| formula | space group | theory | max. Γ phonon freq. (computed cell) [1/cm] |
|---|---|---|---|
| Cs2Ca2SbAs | P4mm | PBEsol | 231.5 |
| Rh3As2 | P-4m2 | PET-MAD-S 1.6 (machine-learned potential) | 288.5 |